First-principles data

harmonic transition-state theory on RPBE//rev-vdW-DF2 run on the reaction SiH4* → SiH3* + H* on Mo(110) precovered with 2.3 acac per nm², 1.75 nm² cell, acac: acetylacetonate (remark: an adsorbed state may be short-lived; it may split as it lands; the layer has a lower arrangement that the search missed; no saddle, as the path falls straight to the products) finished: log10 of the forward rate constant in s⁻¹ (200 °C) = 12.6, log10 of the forward rate constant in s⁻¹ (300 °C) = 12.7, log10 of the forward rate constant in s⁻¹ (400 °C) = 12.7
HSE06 hybrid DFT run on alpha-Al2O3 (R-3c), interstitial Mo, net spin 1 μB at charge -1 and 0 μB at charge -2 (remark: one charge is never the lowest (negative U)) finished: mass-weighted displacement ΔQ between the charge states (-1/-2) = 1.23 amu^½ Å, largest displacement of an atom between the charge states (-1/-2) = 0.08 Å
r2SCAN meta-GGA run on O6 Pb2 Ti1 Zr1 (R3m, rhombohedral), Ir atom occupying a Ti lattice site (Ir_Ti) finished: Bader charge of the Ir atom (defect charge +5) = 2.45 e, Bader charge of the Ir atom (defect charge +3) = 2.40 e, Bader charge of the Ir atom (defect charge +2) = 2.31 e, Bader charge of the Ir atom (defect charge +1) = 2.10 e, Bader charge of the Ir atom (defect charge 0) = 1.84 e, Bader charge of the Ir atom (defect charge -1) = 1.52 e
r2SCAN on HSE06 geometries run on wurtzite GaN (P63mc), Cd on Ga's site next to Zn on Ga's site, charge -1, spin 1/2, about C1 symmetry, nucleus: Ga with 4 N at 1.92 to 1.95 Å, 3.54 Å from the atom with the most spin finished: quadrupole coupling eQVzz/h of ⁶⁹Ga = -6.82 MHz, net spin on the atom (in its Voronoi cell) = -0.002 electrons
rev-vdW-DF2 with HSE06 band edges run on Ga3AlP4 (P-43m), As on Al's site, an ordered alloy, with the pure elements as reservoirs (remark: not checked against measurements) finished: formation energy with Fermi level in mid gap = 3.02 eV, most stable charge with Fermi level in mid gap = 1 e
HSE06+D3(BJ)//r2SCAN+rVV10 run on supported Sn_2 cluster on bare β-phase Si₃N₄(0001), most stable cluster geometry obtained, surface reaction not included (remark: the same calculation in r2SCAN+rVV10 missed its lab check; the surface is metastable, as it has a lower form) finished: binding energy per atom against isolated adatoms (positive if bound) = 0.26 eV, energy to detach one atom as an isolated adatom = 0.52 eV, binding energy per atom against free atoms (positive if bound) = 4.40 eV
r2SCAN+rVV10//rev-vdW-DF2 run on reaction HfH(Cp)* → Hf(Cp)* + H* on Hf/N-terminated HfN(100) (remark: this method puts whole depositions too far uphill) finished: reaction energy (each species adsorbed separately) = 0.73 eV
B3LYP-D4/C-PCM with no outer waters run on aqueous [CeF4(OH)(H2O)2]⁻, pentagonal bipyramidal, singlet finished: O-H bond length of the most positive H = 0.970 Å, zero-point energy = 167.7 kJ/mol, coordination number of Ce = 7
r2SCAN-D4/SMD//B3LYP-D4 with no outer waters run on the aqueous equilibrium [Pt(C2H3O2)(H2O)3]⁺ + C2H3O2⁻ ⇌ [Pt(C2H3O2)2(H2O)2] + H2O, ligand, in any protonation state: acetate (remark: the same calculation in ωB97M-V/SMD missed its lab check; the method's mean absolute error on like measurements is 10.1 log units) finished: log10 of the binding constant at 25 °C = 13.9
PBEsol (partly with r2SCAN force constants) + T-matrix run on 4H-SiC, Cl atom occupying a C lattice site (Cl_C), polytype 4H, h site of the C sublattice, defect charge -1 (remark: not checked against measurements; the defect's scattering is probably a little low; a charged defect's resonance can depend on the cell's size; from a small supercell, whose images affect the defect strongly) finished: lowest resonant phonon-scattering frequency (sharp or broad, from the scattering phase shifts) = 5.8 THz
rev-vdW-DF2 run on surface reaction SiH₃CH₃_ad → SiH₂CH₃_ad + H_ad on Si-terminated MoSi₂(112) (tetragonal phase) in the presence of 6.5 coadsorbed Br per nm², supercell area of 1.24 nm² (remark: this method missed its lab check on clean surfaces' barriers; the surface itself rearranges; the layer has a lower arrangement that the search missed; the layer rearranges into a higher form than its reference, and a lower one may exist) finished: activation barrier from the adsorbed reactant = 1.18 eV
HSE06 hybrid DFT run on Al1 N1, complex of a Hf atom occupying an Al lattice site and a Li atom occupying an Al lattice site (Hf_Al–Li_Al), charge +1, spin 1, about Cs symmetry, nucleus: Al with 4 N at 1.87 to 1.91 Å, 1.91 Å from the atom with the most spin, mean of 2 alike (remark: the isotropic part lacks core polarization) finished: isotropic ²⁷Al hyperfine coupling a = -12.2 MHz, axial ²⁷Al hyperfine coupling b (A∥ = a + 2b) = 0.77 MHz
PBEsol ΔSCF on r2SCAN+rVV10 geometries run on OH-terminated amorphous SiO₂ (4.1 OH nm⁻²), Sb atom (in C2H6NSb; bonded to N, and to 2 O of the surface) of the adsorbed product of the step O-H* + O-Sb(NMe2)2* → (O)2Sb(NMe2)* + HNMe2 (earlier: Sb(NMe2)3 binds at O-H and loses NMe2 as HNMe2), adsorbed at a surface density of 0.69 × 10¹⁴ per cm² (remark: its lab check passed, but had no case like this; one small patch, and a learned potential made the glass; the surface is metastable, as it has a lower form; its calibration, in a metal, may not carry over; the product may have lower forms; less sure, as electrons probably drifted into a level that the hole pulls down) finished: core-level Sb 3d5/2 binding energy (from the vacuum level of the adsorbate-free surface, calibrated to one measured line) = 535.88 eV
r2SCAN-D4/SMD//B3LYP-D4 run on water attack on the SiN_x model cluster SiF₃-NHSiH₃ in the aqueous phase with rupture of the Si–N bond, +2 explicit H2O, pure H2O, associative, not the lowest path found (remark: this method missed its lab check; rough, as a constrained structure stands in for a saddle; ωB97M-V's Si-N barriers are far below those from measured etch rates) finished: Gibbs energy barrier at 25 °C (largest rise from the reactants or any minimum reached first) = 29.9 kJ/mol
ωB97M-V/SMD//B3LYP-D4 run on H₃PO₄ attack on a Si(OSiH₃)F₂-OSiH₃ cluster representing SiO₂ with Si–O bond rupture in aqueous medium, 2 added explicit waters, c(etchant) = 1 mol/L, along the associative path (remark: this method missed its lab check) finished: electronic energy of the product complex relative to the separated reactants = -25.3 kJ/mol
optB86b-vdW on r2SCAN geometries run on Al1 Sc1 (Pm3̄m, cubic), La atom occupying an Al lattice site (La_Al), chemical-potential range limited by precipitation of the pure elements or by vacancies forming spontaneously, without other compounds as competing phases (remark: not checked against measurements; may not be converged with the cell's size) finished: solution energy (Sc-rich, La from bulk La) = 1.66 eV, solution energy (Al-rich, La from bulk La) = 2.61 eV
r2SCAN with half a core hole run on gallium zinc oxide (amorphous, 2 Ga per 1 Zn), O atom (neighbours Ga at 1.80 Å (which has 4 O), Ga at 1.87 Å (4 O), Ga at 2.07 Å (5 O)), defect-free, quenched sample 5, rearranged to a lower-energy structure, broadened by 1 eV, energy axis aligned to the experimental ZnO peak (remark: not checked against measurements; a learned potential made the glass) finished: peak cross-section of the O K-edge absorption (1st of 2 peaks) = 0.85 Mb, peak cross-section of the O K-edge absorption (2nd of 2 peaks) = 1.14 Mb
PBEsol on HSE06 geometries run on SiO2 on the polar faces of GaN, O vacancy with added F (charge 0; spin moment 1 μB; 1.0 Å into the amorphous SiO2 from the interface at the Ga face (0001) of GaN; nearest its centre are F at 0.0 Å, Si at 1.7 Å and Ga at 2.1 Å) in a stack (remark: atoms' shifts narrowly missed their lab check; one small model of the interface) finished: initial-state O 1s binding-energy shift caused by the defect (one atom 3.6 Å from the defect's centre) = 0.17 eV, initial-state O 1s binding-energy shift caused by the defect (one atom 3.7 Å from the defect's centre) = 0.09 eV, initial-state N 1s binding-energy shift caused by the defect (one atom 3.7 Å from the defect's centre) = -0.21 eV
r2SCAN meta-GGA run on non-crystalline In–Ga–Zn oxide with [In]:[Ga]:[Zn] = 1:3:6, Ga atom (bonded to 4 O; 3.39 Å from the defect) at an O vacancy holding two H (charge +2; as one H on metal and a hydroxyl; the missing O was bonded to 1 Ga and 3 Zn; nearest metals Ga at 1.6 Å, Zn at 2.1 Å, Zn at 2.1 Å, Zn at 2.6 Å and In at 3.4 Å) (remark: not checked against measurements; a learned potential made the glass; without the cell's charged background, about 0.2 eV higher per unit of positive charge; with the core hole its sign may differ) finished: initial-state Ga 1s binding-energy shift (relative to its element's mean in the defect-free film) = 0.09 eV, initial-state Ga 1s binding-energy shift (relative to the same atom without the defect) = 0.02 eV
HSE06 hybrid DFT run on Ga1 P1, Pd atom occupying a Ga lattice site (Pd_Ga), charge 0, spin 3/2, about Td symmetry, nucleus: P with 1 Pd at 2.36 Å and 3 Ga at 2.36 Å, 2.36 Å from the atom with the most spin, mean of 4 alike (remark: the ground state is unsure; the isotropic part lacks core polarization) finished: isotropic ³¹P hyperfine coupling a = 88.4 MHz, axial ³¹P hyperfine coupling b (A∥ = a + 2b) = 30.9 MHz
HSE06 hybrid DFT run on Ge vacancy near the interface of pseudomorphic Si on Si0.75Ge0.25(001), 2.1 Å into the Si0.75Ge0.25 from interface 1, at a site bonded to 4 Si, Fermi level at the VBM of Si0.75Ge0.25, against Ge (remark: one site in one model; not checked against measurements) finished: formation energy (charge +2) = 4.41 eV, formation energy (charge +1) = 4.26 eV, formation energy (charge -2) = 5.39 eV
r2SCAN meta-GGA run on N1 Nb1 (Fm3̄m, cubic), under uniaxial compression along [100], all other stress components relaxed (remark: in r2SCAN the structure is unstable, or nearly so, even before it's strained) finished: Young's modulus (at small strain) = 649 GPa
DFT-LDA run on α-PbO₂ form of TiO₂ co-doped on the Ti sublattice with 3 Ta and 1 Li per 16 formula units, most stable arrangement identified, cell fully relaxed at 0 GPa (remark: the same calculation in r2SCAN+rVV10 missed its lab check; the rutile cell can't hold a distortion that may lower it; these methods wrongly put other TiO2 phases below rutile; the α-PbO2-type cell's phonons weren't tested) finished: energy relative to the rutile phase = -20.7 meV per formula unit
r2SCAN ΔSCF on HSE06 geometries run on amorphous Al2O3 on amorphous SiO2, O atom (bonded to 3 Al at 1.78 to 1.83 Å; 2.5 Å from the defect's centre; 0.6 Å into the amorphous Al2O3 from the interface) at interstitial H (charge -1; 1.4 Å into the amorphous SiO2 from the interface) in a stack (remark: atoms' shifts narrowly missed their lab check; one small model of the interface) finished: core-level O 1s binding-energy shift (relative to the mean line inside the amorphous Al2O3 without the defect) = -0.12 eV